Computed values

AlBrI2 [P-1] / BEEF-vdW / theoretical band-gap energy 3.2 eV
trigonal Al₂Pt₂LaSc [#164] / SevenNet-l3i5 (machine-learned potential) / average volume per atom 21 Å^3/atom
cubic Ni₃Ta [#221] / HSE12 / lowest zone-center optical phonon frequency (negative if imaginary) 125.8 cm⁻¹
Sb2S2Te [C2/m] / rev-vdW-DF2 / ΔE relative to R3̄m 6.01 meV atom⁻¹
Re3SnGe2 [P6/mmm], on the lattice of Mn3SnGe2 / vdW-DF-C09 / density of states within about 0.2 eV of the Fermi energy 0.753 states/eV per atom
hexagonal ZnCuAs [#186], (112̄0) plane strained biaxially by +2.4% / PET-MAD-S 1.6 (machine-learned potential) (remark: without LO-TO splitting) / maximum zone-center phonon frequency (no LO-TO splitting) 223 cm⁻¹
orthorhombic RbO₂Cl [#63], sheared by +3.6% between the [001] and [100] axes / MVS / theoretical band-gap energy 3.0 eV
monoclinic CdZnP₄ [#7] / DFT (PBEsol) / lowest zone-center optical phonon frequency (negative if imaginary) 65.90 cm⁻¹ / direction-averaged optical dielectric constant 10.27 / orientationally averaged refractive index in the long-wavelength limit 3.204